Simulation summary

Fe₂Pd₃Ag in P4/mmm
functional: r2SCAN + spin-orbit coupling
orbital moments (spins along c, Fe): 0.067 μB
orbital moments (spins along a, Fe): 0.056 μB

Ba3CdTa2O9 in P-3m1, W on Ta's site, in the growth that favours it most
functional: r2SCAN with HSE06 band edges
remark: further charges may be stable
formation energy with Fermi level at valence band top (charge +1): -2.91 eV
formation energy with Fermi level at valence band top (charge 0): 1.11 eV
formation energy with Fermi level at valence band top (charge -1): 5.47 eV
formation energy with Fermi level at valence band top (charge -2): 10.06 eV

stetindite (cerium(IV) silicate), electrons in the conduction band
functional: HSE06 + spin-orbit coupling
remark: The electrons are so heavy that they may hop rather than move in bands, which the calculation assumes
Seebeck coefficient at 600 K (doping 1e+18 per cm³): -892 μV/K
Seebeck coefficient at 600 K (doping 1e+19 per cm³): -694 μV/K
Seebeck coefficient at 600 K (doping 1e+20 per cm³): -495 μV/K
Seebeck coefficient at 600 K (doping 1e+21 per cm³): -296 μV/K

Y₆IrAg₅ in Cmmm
functional: r2SCAN
field gradient Vzz (Ir): -3.13 ×10²¹ V/m²
field gradient's asymmetry (Ir): 0.07
quadrupole coupling size (Ir): 61.8 MHz
highest NQR line (Ir): 30.9 MHz

Y3AlC3 in Pmma
functional: r2SCAN + spin-orbit coupling
remark: The undoped crystal's own electrons and holes change the coefficient by 10 μV/K or more up to 10²¹ per cm³ at 300 K, up to 10²¹ at 600 K and up to 10²¹ at 900 K, and the second set's often at heavier doping and lower temperature too. Those values, of which some even have their sign reversed, hang on the overlap, and on giving electrons and holes the same relaxation time. r2SCAN can close a real gap. HSE06 gives these bands no gap
undoped Seebeck coefficient (c, 300 K): 6 μV/K
undoped Seebeck coefficient (c, 600 K): 6 μV/K
undoped Seebeck coefficient (c, 900 K): 3 μV/K

FeRuTe₄ in P2/m
functional: HSE06 + spin-orbit coupling
undoped conductivity over relaxation time (best conducting, 600 K): 0.0011 ×10¹⁸ per Ω m s
undoped conductivity over relaxation time (best conducting, 900 K): 0.044 ×10¹⁸ per Ω m s
undoped conductivity over relaxation time (second, 600 K): 0.00070 ×10¹⁸ per Ω m s
undoped conductivity over relaxation time (second, 900 K): 0.031 ×10¹⁸ per Ω m s
undoped conductivity over relaxation time (third, 600 K): 0.00054 ×10¹⁸ per Ω m s
undoped conductivity over relaxation time (third, 900 K): 0.023 ×10¹⁸ per Ω m s

Ag₂ZnSnTeS₃ in Cm
functional: r2SCAN + spin-orbit coupling
remark: The undoped crystal's own electrons and holes change the coefficient by 10 μV/K or more up to 10¹⁹ per cm³ at 600 K and up to 10²⁰ at 900 K, and the second set's often at heavier doping and lower temperature too. Those values, of which some even have their sign reversed, hang on the gap, and on giving electrons and holes the same relaxation time. r2SCAN usually makes a gap too narrow. HSE06 gives these bands a gap of 0.89 eV
undoped Seebeck coefficient (best conducting, 300 K): -90 μV/K

AuCrS4 in P2/m
functional: r2SCAN
field gradient Vzz (Au): 20.1 ×10²¹ V/m²
field gradient's asymmetry (Au): 0.50
quadrupole coupling size (Au): 265 MHz
highest NQR line (Au): 138 MHz

SrAgP (0001) on top of Xe (111)
functional: r2SCAN+rVV10 with HSE06 band edges
remark: this method missed its lab check
conduction offset (film less substrate): 1.05 eV

Mg₃MoN₄ in Pmn2₁, O substitutional on N, 4b site (0.23, 0.68, 0.6), in equilibrium with the compound's decomposition products
functional: r2SCAN with HSE06 band edges
remark: further charges may be stable
formation energy with Fermi level in mid gap: 1.12 eV

Yb₂CdSe₄ in Fd-3m
functional: r2SCAN+rVV10
mean Bader charge (Yb): 1.77 e
mean Bader charge (Cd): 0.88 e
mean Bader charge (Se): -1.10 e

C₂₁H₁₅BrO in Cc
functional: r2SCAN+rVV10 shifted to the HSE06 gap
Abbe number: 5.4